First-principles data

Q: What does r²SCAN give for neutral interstitial Mn in rhombohedral SrB2MnO6 [R-3] (vs. pure elements, 40 atoms/cell)?
A: The formation energy is 1.12 eV.